Computed values

Calculations on a gallium antisite on the arsenic site adjacent to an arsenic monovacancy (Ga_As–V_As) in ZB gallium arsenide (net spin 1 μB at charge 0 and 0 μB at charge -1, in a metastable form at charge -1) with HISS (remark: this method missed its lab check) yield a transition level above valence band (0/-1) of 0.69 eV and a transition level below conduction band (0/-1) of 1.02 eV.
With HISS, we obtain for As on N's site next to B on Ga's site in wurtzite GaN (P63mc) (net spin 1 μB at charge +1 and 0 μB at charge 0) (remark: this method missed its lab check) a transition level above valence band (+1/0) of 0.90 eV and a transition level below conduction band (+1/0) of 3.16 eV.
With HSE06 hybrid DFT, we obtain for intralayer Ni interstitial in free-standing monolayer 1T-SnS₂ (remark: the same atoms are lower as another defect; a charge between them is left out, and may be lower; such values missed their lab check) a transition level above valence band (+2/0) of 1.11 eV and a transition level below conduction band (+2/0) of 1.42 eV.
Calculations on a substitutional platinum impurity adjacent to interstitial silicon (Pt_Si–Siᵢ) in diamond cubic silicon (net spin 1 μB at charge +1 and 0 μB at charge 0) with r2SCAN meta-GGA (remark: it has rearranged away from the named sites; one charge would lose its carrier to a band; depends on the cell's size; this method missed its lab check) yield a transition level above valence band (+1/0) of -0.07 eV and a transition level below conduction band (+1/0) of 0.85 eV.
With DD-RSH-CAM, we obtain for Ba on Ti's site in tetragonal PbTiO3 (P4mm) a transition level above valence band (0/-2) of 0.87 eV and a transition level below conduction band (0/-2) of 2.99 eV.
With DD-RSH-CAM, we obtain for a vanadium atom occupying a gallium lattice site in ordered Ga₀.₂₅Al₀.₇₅P (P4̄3m) (an ordered alloy) (remark: less sure for a partly filled d or f shell; this method missed its lab check) a transition level above valence band (0/-1) of 1.84 eV and a transition level below conduction band (0/-1) of 0.62 eV.
Calculations on an aluminum atom occupying a silicon lattice site adjacent to a silicon monovacancy (Al_Si–V_Si) in 4H-silicon carbide (on the hexagonal site of Si and the quasi-cubic site of Si, net spin 2 μB at charge -1 and 3 μB at charge -2) with r2SCAN meta-GGA (remark: the same atoms are lower as another defect; the spin is unsure; may be a broken-symmetry spin state; the pair isn't bound at some charges; this method missed its lab check) yield a transition level above valence band (-1/-2) of 1.30 eV and a transition level below conduction band (-1/-2) of 1.31 eV.
With r²SCAN+rVV10 + spin-orbit coupling, we obtain for Cl substituting for Se in an isolated 2H-WSe₂ monolayer biaxially compressed by 2% (remark: such values missed their lab check) a transition level above valence band (+1/0) of 0.93 eV, a transition level below conduction band (+1/0) of 0.49 eV, a transition level relative to the vacuum level (+1/0) of -4.09 eV, a transition level above valence band (0/-1) of 1.40 eV, a transition level below conduction band (0/-1) of 0.02 eV and a transition level relative to the vacuum level (0/-1) of -3.63 eV.